Compound  Symmetry  Case  Theory  Remark  Result
AlB2-type B2Mg  -  point defect Ta_Mg, 1 in 18  r2SCAN  -  substitution energy -1.9 eV
CCdN2  R-3m  -  HSE06  -  calculated widest gap near the Fermi level 3.648 eV; calculated gap between filled and empty levels 3.648 eV
GeMgSr  Pnma  -  HSE06  doubtful: it includes the strain energy of another functional's geometry  energy of formation -0.6 eV per atom
IrMnTiZn  -  (110)-oriented slab, about 8 Å thick, with Ta for the outermost Ti  PBEsol  -  mean distance to the nearest neighbour 2.512 Å; height between the outermost atoms 7.261 Å; distance from a replaced site to the nearest atom of the rest of the film 2.405 Å
BeTe8Zn7  Amm2  -  SCAN+rVV10  -  calculated widest gap near the Fermi level 1.775 eV; calculated gap between filled and empty levels 1.775 eV
BeI3Rb  C2/m  point defect Br_I (3-fold site), 1 in 18  PBEsol  -  substitution energy -0.6 eV
FeNb2S6  -  neutral point defect Fe_Nb in a sheet, 27-atom cell  HSE06  -  net spin moment of the cell 6.465 μB; largest spin moment on one atom 2.657 μB
La2MgY  P4mm  neutral point defect Y_La (next to 8 La and 4 Y), 32-atom cell  r2SCAN  -  density of states within about 0.4 eV of the Fermi level 1.257 states/eV per atom
Hf2MnRh  Fm-3m  (110)-oriented surface, 6.7 Å film  r2SCAN  -  net moment 0.4 μB per atom
Pd3S4  Fd-3m  -  AM05  -  density of states within about 0.4 eV of the Fermi level 0.462 states/eV per atom
Br3LiSn  Cmc21  -  MS2  -  calculated smallest direct gap 3.043 eV
F6GaK2Li  Fm-3m  point defect Ge_Ga, 1 in 4  LDA  -  net spin moment of the cell 1 μB; largest spin moment on one atom 0.356 μB
Hf3S3Se2Te  P3m1  As substituting for Te, 1 in 4  r²SCAN+D3(BJ)  -  lattice constant a 3.700 Å; lattice constant c 18.48 Å; mean distance from the doped site to its 3 nearest neighbours 2.677 Å; change in volume per atom -1.087 %
AgRh5Se8  I-4m2  neutral Rh vacancy (6-fold site), 28-atom cell, from the pure elements  PET-MAD-S 1.6 (machine-learned potential)  -  defect formation energy 2.5 eV
PPtY  P-6m2  point defect Hf_Y, 1 in 12  LDA  -  density of states within about 0.4 eV of the Fermi level 0.392 states/eV per atom
Mo3S4Se4W  Imm2  vanadium incorporated on the Mo sublattice (next to 3 S and 3 Se), 1 in 6  vdW-DF2  -  calculated widest gap near the Fermi level 0.620 eV; calculated gap between filled and empty levels 0.000 eV